Calculated properties

DFT-r2SCAN gives La5CoAu2N in Cmc21 a ħω_p of 1.63 eV, an rms band velocity at the Fermi level of 2.09 ×10⁵ m/s, a ρ_0 × λ of 43.1 ×10⁻¹⁶ Ω m², a minimum plasma frequency of 1.24 eV, a maximum plasma energy ħω_p of 1.80 eV and a resistivity × MFP along the best axis of 35.9 ×10⁻¹⁶ Ω m².
DFT-r2SCAN predicts that Sc5PtAl4 in #123 has an absorption cross section per unit volume of a small sphere in water from 400 to 700 nm of 16 μm²/μm³ and an absorption cross section per unit volume of a small sphere in water from 700 to 1350 nm of 3.9 μm²/μm³.
DFT-r2SCAN gives Fe5Pt4Au in #123 an average interband dielectric loss factor ε″ over the 800–2500 nm band of 21.
r²SCAN+U predicts that Sr2YCr3O8 in #123 (remark: metallic, and in good metals electrons carry most of the heat) has a B/G ratio of 1.86, a longitudinal acoustic velocity of 6.96 km/s, a transverse elastic wave velocity v_t of 3.89 km/s, a mean acoustic wave velocity of 4.33 km/s, a Debye characteristic temperature of 562 K and a theoretical minimum κ_L of 1.6 W/(m·K).